NaZnAs (P4/nmm), neutral Na-on-As antisite, under +2.25% of biaxial strain in the (001) plane, 24-atom cell by PBEsol -> average outward relaxation of the first-neighbor shell around the defect -0.146 angstrom, largest displacement of a host atom 0.521 angstrom
(001) MnP-type NiSi surface, slab thickness = 14.0 Å by PBEsol -> density of states within about 0.2 eV of the Fermi energy 0.408 states/eV per atom
AsSbSTe2, neutral antisite sulfur on the arsenic sublattice in a sheet, +1.5% in-plane biaxial strain, 35-atom supercell, referenced to the pure elements by PBEsol -> ΔEf 0.89 eV
(100) HfCdAs2O8 surface (I-4m2), slab thickness = 6.9 Å by MACE-MPA-0 (machine-learned potential) -> specific surface energy 0.33 J/m^2
Ta2O5 (Cmmm) by HSE06@PBE -> calculated largest spacing between adjacent energy levels near the Fermi level 3.931 eV, calculated energy gap between occupied and unoccupied states 3.931 eV; vs lab value: Ta2O5 (phase not stated): band gap 3.9 eV
(100) perovskite ScYO3 surface, slab thickness = 5.7 Å by PET-OMat-S (machine-learned potential) -> specific surface energy 1.21 J/m^2
ordered Sb2Se1.5Te1.5 (Pm), 2D form, 2 monolayers by LDA -> calculated minimum direct energy gap 0.423 eV
HfTe2 (P-3m1), neutral vacancy on the tellurium sublattice, supercell of 27 atoms, under hafnium-rich conditions by LDA (remark: doubtful: it includes the strain energy of another functional's geometry) -> ΔEf 1.83 eV
BiTiScLaO6 (Pm) by PBEsol (remark: doubtful) -> density of states within about 0.4 eV of the Fermi energy 0.045 states/eV per atom
GeSc2TiO6 (R3) by LDA -> unit cell dimension a 5.242 angstrom, unit-cell parameter c 14.35 angstrom, density 4.469 g/cc, mean nearest-neighbor separation 1.984 angstrom, average bond length from Sc to its 6 closest atoms 2.107 angstrom
(11-20) GaIn2PAs2 surface (P3m1), slab thickness = 4.2 Å by PBE -> electron affinity 3.62 eV
(0001) Ag3Au surface (P63/mmc), slab thickness = 4.8 Å by WC (remark: doubtful: it includes the strain energy of another functional's geometry) -> specific surface energy 1.18 J/m^2
O3-type NaCrS2 (R-3m), I substituting for S, 1 in 14 by r2SCAN -> substitutional energy 1.95 eV
Ga2In3P4As (Imm2) by PBEsol -> longitudinal sound velocity vl (polycrystalline) 4.997 km s⁻¹, isotropic aggregate VS 2.782 km s⁻¹, Debye temperature from elastic constants 321.1 K
ordered Al0.75In0.25P (P-43m), neutral antisite indium on the aluminum sublattice, periodic cell with 32 atoms by PBEsol -> calculated largest spacing between adjacent energy levels near the Fermi level 1.542 eV, calculated energy gap between occupied and unoccupied states 1.542 eV
GaAl3As3Sb (Cm), (010) surface, 4.1 Å film by PBE0@PBE -> VBM depth below vacuum 6.12 eV
Al2Nb3TiC2 (P3m1), neutral vacancy on the carbon sublattice (next to 3 Nb and 3 Ti), 32 atoms per supercell, pure elements as reference by PET-OMat-S (machine-learned potential) -> ΔEf 2.94 eV
InAl3C2O2 (P3m1) by PBEsol -> density of states within about 0.4 eV of the Fermi energy 0.100 states/eV per atom
(100) Hf4CP4 surface (I4/mmm), slab thickness = 6.8 Å by PBEsol -> mean nearest-neighbor separation 2.387 angstrom, slab thickness between the outermost nuclei 5.035 angstrom, shortest nearest-neighbor distance 2.079 angstrom
TiSnSe2S2, sheet by revPBE (remark: doubtful: it includes the strain energy of another functional's geometry) -> mixing enthalpy ΔH_mix with respect to TiSnS4 and TiSnSe4 in the same 2D structure 0.147 meV atom⁻¹
Hf2ZrTiO8 (C2/m), neutral Hf vacancy, 36-atom cell, from the pure elements by PBE -> ΔEf 16.43 eV
(100) ordered Mg0.4Zn0.6O surface (C2/m), slab thickness = 13.6 Å by PBE -> specific surface energy 0.95 J/m^2
chalcopyrite ZnGeAs2, aluminum dopant on a zinc site, on 1 of 8 sublattice sites by optB88-vdW (remark: doubtful: it includes the strain energy of another functional's geometry) -> substitutional energy -0.13 eV
GaAl2In2Y3N8 (Cm) by LDA -> calculated largest spacing between adjacent energy levels near the Fermi level 1.221 eV, calculated energy gap between occupied and unoccupied states 1.221 eV